Simulation summary

At the r2SCAN's bands fitted to HSE06's (with spin-orbit coupling) level, AgZnInTe3 (space group C2221) (temperature: 600, bands: hse06, carriers: electrons, doping: 19) shows an Eg used (HSE06+SOC) of 1.01 eV.

At the r2SCAN's bands fitted to HSE06's (with spin-orbit coupling) level, Ga4SnSb2Te (space group I-4) (temperature: 600, bands: hse06, carriers: electrons, doping: 19) shows an Eg used (HSE06+SOC) of 0.52 eV.

At the r2SCAN's bands fitted to HSE06's (with spin-orbit coupling) level, PbLu2Te4 (space group P2/m) shows an Eg used (HSE06+SOC) of 1.17 eV.

At the r2SCAN's bands fitted to HSE06's (with spin-orbit coupling) level, pyrite-type MgSe2 shows an Eg used (HSE06+SOC) of 2.62 eV.

At the r2SCAN's bands fitted to HSE06's (with spin-orbit coupling) level, ordered CuGa0.5Al0.5TeS (space group C2) shows an Eg used (HSE06+SOC) of 1.51 eV.

According to r2SCAN's bands fitted to HSE06's (with spin-orbit coupling), CdAl4Sb4S (space group R3m) has an Eg used (HSE06+SOC) of 1.14 eV.

According to r2SCAN's bands fitted to HSE06's (with spin-orbit coupling), HgGaAlSe4 (space group I-4) has an Eg used (HSE06+SOC) of 2.01 eV.

At the r2SCAN's bands fitted to HSE06's (with spin-orbit coupling) level, CdInPS (space group R3m) shows an Eg used (HSE06+SOC) of 1.64 eV.